DFT (r2SCAN) predicts that YbCl2 (Pbca) has a B_0 of 37 GPa.

DFT (r2SCAN) gives Th2Cu (I4/mcm) a B_0 of 75 GPa.

DFT (r2SCAN) predicts that LaGd7Ga8O24 (Cm) has a B_0 of 194 GPa.

DFT (r2SCAN) gives RuPt15Si8 (F-43m) a B_0 of 233 GPa.

r²SCAN+rVV10 gives Mg2Ag5Sn (P4/mmm) a B_0 of 87 GPa.

DFT (r2SCAN) gives W2Ir3B5 (Imm2) a B_0 of 324 GPa.

r²SCAN+rVV10 gives BaLaAlO4 (P2_12_12_1) a B_0 of 118 GPa.

r²SCAN+U+rVV10 gives CaCrO3 (Pnma) a B_0 of 199 GPa. As measured, CaCrO3 (Pnma) has a bulk modulus of 189 GPa (perovskite, 298 K, high-pressure x-ray diffraction).

DFT (r2SCAN) gives RbHf2N3 (I4/mmm) a B_0 of 159 GPa.

r²SCAN+U gives CaNiO2 (R-3m) a B_0 of 155 GPa.

r²SCAN+rVV10 gives Pr3UN4 (P2/c) a B_0 of 158 GPa.

r²SCAN+rVV10 gives ThIr3Si2 (P6/mmm) a B_0 of 241 GPa.

DFT (r2SCAN) predicts that Sc3Ni6Ge2 (Im-3m) has a B_0 of 138 GPa.

DFT (r2SCAN) gives Ta3S4 (P-3m1) a B_0 of 57 GPa.

DFT (r2SCAN) predicts that CeNi2Cu2Al (Cmmm) has a B_0 of 117 GPa.

DFT (r2SCAN) predicts that Ta6Mo5Fe (Immm) has a B_0 of 227 GPa.

r²SCAN+rVV10 predicts that MnReF6 (R-3) has a B_0 of 33 GPa.

DFT (r2SCAN) gives La5Bi4Te (Immm) a B_0 of 52 GPa.

DFT (r2SCAN) predicts that Y6AgS4 (Cmcm) has a B_0 of 84 GPa.

DFT (r2SCAN) gives Mg3TaIr4 (Im-3m) a B_0 of 203 GPa.

r²SCAN+U predicts that ZnNi8Co3(PO4)8 (P1) has a B_0 of 109 GPa.

DFT (r2SCAN) predicts that LaPdGa (Pnma) has a B_0 of 84 GPa.

r²SCAN+rVV10 predicts that Cs4Mg3Cl10 (Cmce) has a B_0 of 22 GPa.

DFT (r2SCAN) gives quadruple perovskite CaCu3Ru4O12 a B_0 of 238 GPa.